{"compound": "orthorhombic Ti₆AuGa₅", "space_group": "Immm, #71", "method": "r²SCAN", "log moment slope with log volume": 3.23, "hydrostatic bulk modulus [GPa]": 125}
{"compound": "tetragonal V₂CoRh", "space_group": "P4/mmm, #123", "method": "r²SCAN", "log moment slope with log volume": 3.29, "hydrostatic bulk modulus [GPa]": 220}
{"compound": "monoclinic V₅Se₂S₂", "space_group": "C2/m, #12", "method": "r²SCAN", "log moment slope with log volume": 1.16, "hydrostatic bulk modulus [GPa]": 56.0}
{"compound": "orthorhombic Fe₃Pd₁₃", "space_group": "Amm2, #38", "method": "r²SCAN", "log moment slope with log volume": 0.11, "hydrostatic bulk modulus [GPa]": 182}